Computed values

With PBE, we obtain for monoclinic Ru2S2SeSn [Pc, #7] (-1% isotropic strain within the (010) plane) a longest distance from Ru to its first shell of neighbours of 2.778 Å and a strain normal to the (010) plane of 0.528 %.